Calculated properties

Task: estimate the DFT (PBEsol) result for Na3LiSr2O4 (space group Cm).
Answer: mean distance from Na to its 7 nearest neighbours 2.508 Å and mean distance from Li to its 7 nearest neighbours 2.496 Å